decomposition of adsorbed Al(CH₃)₃F to adsorbed Al(CH₃)₂F and adsorbed CH₃ on the Mo(321) surface | harmonic transition-state theory on optB88-vdW//rev-vdW-DF2 (remark: the same calculation in rev-vdW-DF2 missed its lab check on barriers; the barrier may be far too high, as the path may not begin at the reactant's lowest pose; the path may not begin at the reactant's pose) | log10(k_rev/s⁻¹) at 300 °C, per site at unit coverages 0.3
reaction Ru(EtCp)(dmpd)* + O* → Ru(cyclo[C(CHCH3)CHCHCHCH])(dmpd)* + OH* on Ru(10-11), dmpd: 2,4-dimethylpentadienyl | harmonic transition-state theory on rev-vdW-DF2 (remark: this method missed its lab check on barriers; close to its periodic image, so may depend on the cell's size) | log10(k_rev/s⁻¹) at 300 °C, per site at unit coverages -21.0
reaction RhO(Cp)* → Rh(Cp)* + O* on Rh(211) | harmonic transition-state theory on optB88-vdW//rev-vdW-DF2 (remark: the same calculation in rev-vdW-DF2 missed its lab check on barriers; the barrier may be far too high, as the path may not begin at the reactant's lowest pose) | log10(k_rev/s⁻¹) at 300 °C, per site at unit coverages 7.9
dissociation of SiH₃Br* into SiH₃* and Br* on Si-terminated hexagonal MoSi₂(101̄1) | harmonic transition-state theory on RPBE//rev-vdW-DF2 (remark: the surface itself rearranges; the saddle is mainly another motion than the bond's breaking; further bonds break past the saddle) | log10(k_rev/s⁻¹) at 300 °C, per site at unit coverages 4.1